Crystal  Symmetry  System  Method  Volume [Å³/atom]
ordered W₀.₅Mo₀.₅Si₂  P2, #3  -  LAK  13.5
ordered Sn₀.₅Ge₀.₅Se  P4mm, #99  -  rev-vdW-DF2  25.9
RuCo₂NiSi₈  R3m, #160  -3% uniaxial strain along [11-20]  SevenNet-0 (machine-learned potential)  13.5
Sr₂MnVO₆  P4/mmm, #123  -  DFT (PBEsol)  11.0
Co₃Rh  P6̄m2, #187  -  PET-OMat-S (machine-learned potential)  11.8
Sn3PbSe2Te2  I4/mmm  -3% biaxial strain in the (001) plane  MACE-MPA-0 (machine-learned potential)  29.4
Sc₂GaP₃  P6̄m2, #187  -  DFT (PBEsol)  18.0
YLuSi₂O₇  C2, #5  +1.6% uniaxial strain along [001]  PET-MAD-S 1.6 (machine-learned potential)  12.8